Computed values

SrCaCd₂ [Fm3̄m] was studied in DFT-PBEsol, where its elastic stiffness c44 equals 25.02 GPa, its ħω_p (directional average) equals 5.096 eV, its orientation-averaged ρλ product equals 12.98 10⁻¹⁶ Ω m², its polycrystalline Poisson's ratio ν (Hill average) equals 0.266, its polycrystalline longitudinal elastic wave velocity vl equals 3.310 km s⁻¹ and its speed of sound (shear waves, polycrystal) equals 1.870 km s⁻¹.
Within MACE-MPA-0 (machine-learned potential), TaFe₂Rh [I4/mmm] is found to have an elastic stiffness c44 of 105.0 GPa and a polycrystalline Poisson's ratio ν (Hill average) of 0.348.
Within PET-OMAD-S (machine-learned potential), Ta2WMoN4 [P3m1] is found to have an elastic stiffness c44 of 229.1 GPa, a polycrystalline Poisson's ratio ν (Hill average) of 0.244, a polycrystalline longitudinal elastic wave velocity vl of 6.639 km s⁻¹, a speed of sound (shear waves, polycrystal) of 3.863 km s⁻¹ and a θD from elastic constants of 587.2 K.
Within EAM (force field), Ti3Mo2Cu [P4/mmm] is found to have an elastic stiffness c44 of 87.25 GPa, a polycrystalline Poisson's ratio ν (Hill average) of 0.300, a polycrystalline longitudinal elastic wave velocity vl of 5.844 km s⁻¹, a speed of sound (shear waves, polycrystal) of 3.121 km s⁻¹ and a θD from elastic constants of 412.0 K.
B₄P₂AsSb [P3m1] was studied in PET-OMat-S (machine-learned potential), where its elastic stiffness c44 equals 96.15 GPa, its polycrystalline Poisson's ratio ν (Hill average) equals 0.167, its calculated Vickers hardness (empirical relation) equals 16.96 GPa, its polycrystalline longitudinal elastic wave velocity vl equals 7.901 km s⁻¹, its speed of sound (shear waves, polycrystal) equals 4.995 km s⁻¹ and its θD from elastic constants equals 680.2 K.
Mg₂CdZn₂S₅ [I4̄m2] was studied in PET-OMAD-S (machine-learned potential), where its elastic stiffness c44 equals 29.88 GPa, its polycrystalline Poisson's ratio ν (Hill average) equals 0.346, its polycrystalline longitudinal elastic wave velocity vl equals 5.185 km s⁻¹, its speed of sound (shear waves, polycrystal) equals 2.517 km s⁻¹ and its θD from elastic constants equals 302.5 K.
Within PET-OMAD-S (machine-learned potential), Al4AsSb3 [P-4m2] is found to have an elastic stiffness c44 of 38.40 GPa, a polycrystalline Poisson's ratio ν (Hill average) of 0.272, a calculated Vickers hardness (empirical relation) of 4.438 GPa, a polycrystalline longitudinal elastic wave velocity vl of 4.759 km s⁻¹, a speed of sound (shear waves, polycrystal) of 2.664 km s⁻¹ and a θD from elastic constants of 292.6 K.
MgBe₃Se₄ [P6₃mc] was studied in PET-OMat-S+D3(BJ) (machine-learned potential), where its elastic stiffness c44 equals 28.41 GPa, its max. Γ phonon freq. (computed cell) equals 542.4 cm-1, its enthalpy of mixing ΔH_mix from the P63mc end members MgSe and BeSe equals 55.74 meV atom⁻¹, its polycrystalline Poisson's ratio ν (Hill average) equals 0.298, its polycrystalline longitudinal elastic wave velocity vl equals 5.279 km s⁻¹ and its speed of sound (shear waves, polycrystal) equals 2.831 km s⁻¹.